First-principles data

We ran HSE12 on a (11-20)-oriented AgCl surface [R3m, #160] (8.4 Å thick layer) and found that its theoretical min. direct gap is 3.431 eV. When bulk AgCl (Fm-3m) is measured, the smallest direct gap is 5.15 eV (single crystal, direct transition at zone centre).
We ran HISS on a (1 0 0)-oriented InGa4As2Sb3 surface [I-4m2, #119] (4.3 Å thick layer) and found that its theoretical min. direct gap is 1.302 eV.